First-principles data

NiAs-type SnCu was studied in SCAN, where its density of states within about 0.2 eV of the Fermi energy equals 0.313 states/eV per atom and its mean carrier speed at the Fermi energy equals 11.87 10⁵ m/s.

orthorhombic Mn₄CN (space group Fdd2, no. 43) was studied in HSE06 hybrid DFT (remark: doubtful), where its theoretical band gap equals 0.0 eV.

Within GGA-PBEsol, hexagonal HfAgGa (space group P6̄m2, no. 187) is found to have a V/N of 17 Å3/atom.

TaWB2 (space group C2) was studied in PET-OMat-S (machine-learned potential), where its V/N equals 11 Å3/atom.

Be2Au (space group Fd-3m) was studied in DFT-LDA, where its ΔHf equals -0.2 eV per atom.

monoclinic BaSrTa₄O₁₂ (space group P2/m, no. 10) was studied in SOGGA, where its electron effective mass equals 1.21 m₀.

Within HSE06 hybrid DFT, rhombohedral Ca₂Pd₃Zn (space group R3̄m, no. 166) is found to have a ΔHf of -0.8 eV per atom.

Ge9C (space group R3m) (-1.6% uniaxial strain along [0001]) was studied in GGA-PBEsol, where its density of states within about 0.2 eV of the Fermi energy equals 0.080 states/eV per atom, its strain-induced change in total energy equals 2.725 meV per atom and its stress along the uniaxial loading direction (positive for tension) equals -2.632 GPa.

Within GGA-PBEsol, rhombohedral magnesium carbodiimide (MgCN₂) (space group R3̄m, no. 166) (at a pressure of 16 GPa) is found to have a theoretical band gap of 3.3 eV.

GeC2N4 (space group Pn-3m) was studied in HSE06 hybrid DFT (remark: without LO-TO splitting), where its highest optical phonon frequency at Γ equals 2477 1/cm.

cubic CrMn₂Ga (space group Fm3̄m, no. 225) (ε_biax = +2.4% in the (001) plane) was studied in GGA-PBEsol (remark: doubtful; without LO-TO splitting), where its highest optical phonon frequency at Γ equals 274 1/cm.

Within r2SCAN meta-GGA, cubic Rb₂NaInCl₆ (space group Fm3̄m, no. 225) is found to have a median optical transition energy of 10.19 eV.